Calculated properties

crystal	space group	case	method	remark	work function Φ [eV]
Ca3Pd2Au	Cmmm	(010) surface, 22.2 Å film	HSE06	-	2.78
NiSiP₂(11-20) slab	P3m1	5.2 Å slab	TASK	-	4.85
rock-salt CrN(001) slab	Fm-3m	6.1 Å slab	HSE06	not the ground state; doubtful: this k-mesh is coarse for a metal	3.71
Ir₂Rh	-	(001) thin film, film thickness ~11 Å	v2-sregTM	-	5.38
Cu₅Sb(010) slab	C2/m	7.5 Å slab	PBEsol	-	4.49
Ti₃NbFe₂(110) slab	P4/mmm	6.2 Å slab	r2SCAN	-	4.24
U3Si	I4/mcm	(101) surface, 4.8 Å film	HSE06	-	3.57
IrIn₃(001) slab	Cmcm	8.7 Å slab	optB88-vdW	-	4.12
LuRhSn(10-10) slab	P-62m	13.0 Å slab	PBEsol	-	3.90
Ba₂SrZn	-	(110) thin film, film thickness ~8 Å	r2SCAN	-	2.39
Bi₃S₄	R-3m	two-dimensional (2D) nanosheet, 2-layer stack	OFR2	doubtful	4.70
NbMo₂Al₈(100) slab	C2/m	4.5 Å slab	r2SCAN+D3(BJ)-ATM+SOC	-	4.13